DFT results

F adatom on clean GaP(110), coverage of 0.80 nm⁻² by r2SCAN+rVV10 (remark: this method missed its lab check) => adsorption energy (negative if bound) -3.67 eV, adsorption energy (against half a free F2 molecule) -2.81 eV
gas-phase dissociative electron attachment e⁻ + MgH(tBu) → MgH + tBu⁻ by CCSD(T)//ωB97X-D3(BJ) (remark: not checked against measurements) => thermochemical threshold energy at 0 K 2.15 eV
amorphous Si3N4 with 4.3 NH2 and 4.3 NH per nm², reaction N-H* + Ru(cymene)(chd) → N-Ru(cymene)(chd·H)* (Ru(cymene)(chd) = (1,3-cyclohexadiene)(p-cymene)ruthenium) at a full inhibitor layer of acetic acid (bound by AcOH + NH2* → C2H3O2* + NH3; 4.3 per nm²), less one molecule per cell,, 1.16 nm² cell by r2SCAN+rVV10 (remark: not checked against measurements; a spectator ligand has slipped on or left its metal; its edge-sharing tetrahedra may be unusually reactive; one patch of a glass that a learned potential made; the slab has a lower form) => reaction energy (from the separated reactants to the adsorbed products) 0.21 eV
gas-phase abstraction Ru(PhEt)(chd) + OH → Ru(cyclo[C(CHCH3)CHCHCHCHCH])(chd) + H2O, PhEt: ethylbenzene, chd: 1,3-cyclohexadiene by ωB97X-D3(BJ) => C-H distance (reacting bond in the first reactant) 1.10 Å, C-H Mayer bond order (reacting bond in the first reactant) 0.94, Hirshfeld charge on the Ru in the first reactant 0.32 e, Hirshfeld charge on the C at the reaction site in the first reactant -0.07 e
dissociative electron capture by NiPr in the gas phase giving CH₃CHN + CH₃⁻, parent molecule: isopropylnitrene by r2SCAN-D4//ωB97X-D3(BJ) (remark: not checked against measurements) => thermochemical threshold energy at 0 K 0.87 eV
amorphous Al2O3 with 7.2 OH per nm², reaction O-H* + Mo(NtBu)2(NMe2)2 → O-Mo(NtBu)2(NMe2)* + HNMe2 (Mo(NtBu)2(NMe2)2 = bis(tert-butylimido)bis(dimethylamido)molybdenum) at a full inhibitor layer of acetylacetone (enol) (bound by Hacac + OH* → C5H7O2* + H2O; 3.6 per nm²), less one molecule per cell,, 1.11 nm² cell by rev-vdW-DF2//r2SCAN+rVV10 (remark: not checked against measurements; a lower path may exist; one patch of a glass that a learned potential made; the slab has a lower form) => transition-state energy (relative to the separated reactants) 1.13 eV, shift of the transition-state energy by the inhibitor (inhibited less uninhibited surface, each at its best site) 2.02 eV
thermal ALD of CoSi2 on Si-terminated CoSi2(111) from CoCp(CO)2, then Si3H8, doses: 10 Pa for 2 s then 100 Pa for 10 s, with 5 s purges by a mean-field microkinetic model on r2SCAN+rVV10//rev-vdW-DF2 (worse than guessing on published processes) (remark: this model missed its lab check; growth from the precursor alone may be false; the model has no sink for the precursor's carbon, so any that stays limits growth; no growth of CoSi2, with solid C favoured; that may be false, as this functional puts deposition too far uphill) => net Co growth per cycle (200 °C) 0.00 atoms/nm², net Si growth per cycle (200 °C) 0.00 atoms/nm², net Co growth per cycle (300 °C) 0.00 atoms/nm², net Si growth per cycle (300 °C) 0.00 atoms/nm², net Co growth per cycle (400 °C) 0.018 atoms/nm², net Si growth per cycle (400 °C) 0.037 atoms/nm²
hydroxylated β-Ga2O3(010), with 5.8 terminal OH and 5.8 bridging OH per nm², etch step *Ga + *OH + HF(g) → *Ga-F + H2O(g) (HF turning OH into H2O), lateral cell size: 1.37 nm² by r2SCAN+rVV10 (remark: not checked against measurements) => activation barrier (from the adsorbed state) 0.17 eV, transition-state energy (relative to the separated reactants) -0.72 eV, reverse barrier (from the adsorbed products) 0.54 eV
aqueous cleavage of the Ge-Ge bond of Ge(GeH3)(OH)2-GeH3 (a cluster model of germanium) by water (helped by F⁻), explicit solvation by 3 extra waters, 1 molar etchant, direct channel, not via an adduct by PBE0-D3(BJ)/SMD//B3LYP-D4 (remark: this method missed its lab check) => Gibbs energy of the reactant complex relative to the separated reactants (25 °C) 10.6 kJ/mol, Gibbs energy of the first transition state relative to the separated reactants (Ge-O forms, Ge-Ge breaks and H transfer, 25 °C) 112.6 kJ/mol, Gibbs energy of the first intermediate relative to the separated reactants (with the bond broken and a new group on the center, 25 °C) 102.8 kJ/mol, Gibbs energy of the second intermediate relative to the separated reactants (with the bond broken and a new group on the center, 25 °C) 111.1 kJ/mol, Gibbs energy of the third transition state relative to the separated reactants (H transfer, 25 °C) 108.3 kJ/mol, Gibbs energy of the product complex relative to the separated reactants (25 °C) 11.3 kJ/mol
ytterbium-doped HfO₂ in the polar Pca2_1 phase, Yb on 18.8% of cation sites with compensating V_O on 4.69% of O sites, zero pressure, one Hf₂₆Yb₆O₆₁ SQS by r2SCAN+rVV10 (remark: the polar phase is strongly distorted; a more distorted form of the stress-free polar phase is lower) => mean Bader charge of Yb 2.21 e, mean Bader charge of Hf 2.72 e, mean Bader charge of O -1.38 e
Si₂ adsorbed at the (011) face of PtSi with Si termination (axis convention b < a < c) by RPBE//rev-vdW-DF2 (remark: the same calculation in rev-vdW-DF2 missed its lab check) => formation energy (against SiH4(g) and H2(g)) 0.36 eV
gaseous Si(NH2)3(NHSi(OCH3)2(CH2CH2CH3)) by ωB97X-D3(BJ) => dipole moment 0.82 D
second transition state for Si–O bond cleavage by aqueous F⁻ in the SiO₂ cluster model Si(OSiH₃)₃-OSiH₃, 3 further explicit waters, etchant at 1 mol/L, associative path; at this point: Si-O breaks by ωB97M-V/SMD//B3LYP-D4 => Si-O Wiberg bond order (bond to the leaving group) 0.17, intrinsic atomic orbital charge on the central Si 1.95 e, intrinsic atomic orbital charge on the leaving O -1.03 e
a 2-atom Ti cluster on W(110), lowest form found, unreacted with the surface by r2SCAN+rVV10 (remark: this method missed its lab check) => binding energy per atom against isolated adatoms (positive if bound) 0.01 eV, energy to detach one atom as an isolated adatom 0.03 eV, energy per atom relative to the bulk metal -0.28 eV, binding energy per atom against free atoms (positive if bound) 5.16 eV
the gas-phase dissociative electron attachment e⁻ + acnac → CH3NCCHC(O)CH3⁻ + CH3, parent molecule: the neutral radical of the 4-methylamino-3-penten-2-onato ligand by CCSD(T)//ωB97X-D3(BJ) (remark: not checked against measurements) => thermochemical threshold energy at 0 K 1.30 eV
gas-phase reaction Al(C2H5)Br2 → AlHBr2 + C2H4 by r2SCAN-D4//PBE0-D3(BJ) (remark: the same calculation in ωB97M-V missed its lab check on main-group barriers; the saddle lies below the separated products) => activation enthalpy at 298 K (one step) 135.8 kJ/mol